orthorhombic AlInPAs (I2₁2₁2₁, No. 24)
functional: PBE+D3(BJ)
remark: doubtful: it includes the strain energy of another functional's geometry
formation energy referenced to the P4̄m2 phases of In₂PAs and Al₂PAs: -0.585 meV per atom